First-principles data

Ru(0001) slab with an ordered (2×2) overlayer of O adatoms in threefold hcp positions (¼ monolayer), surface Ru atom (bonded to O and 9 Ru, and to Ga of the adsorbate; 1.1 Å below the adsorbate-free surface's top heavy atom; one of 2 alike) beside reacted GaCl3 (split into ClGa (on Ru) and 2 × Cl (on Ru)), at a coverage of 0.99/nm²; r2SCAN ΔSCF on r2SCAN+rVV10 geometries (remark: its lab check passed, but had no case like this; other products may be lower); Ru 3d5/2 BE (vs. E_F, one-point calibration to experiment) 280.04 eV; binding energy offset of the ruthenium 3d5/2 photoemission peak from the substrate's own peak 0.04 eV; ΔBE_initial(Ru 3d5/2) vs. substrate peak 0.09 eV; relaxation contribution to the Ru 3d5/2 chemical shift with respect to the substrate peak -0.05 eV
bare RuAl(110), surface Ru atom (bonded to 6 Al and 4 Ru, and to N of the adsorbate; 0.2 Å above the adsorbate-free surface's top heavy atom; one of 2 alike) beside intact adsorbed SiMe2(NMe2)2, coverage 1.00 per nm²; PBEsol ΔSCF on r2SCAN+rVV10 geometries (remark: its lab check passed, but had no case like this; its calibration, in a metal, may not carry over); Ru 3d5/2 BE (vs. E_F, one-point calibration to experiment) 278.84 eV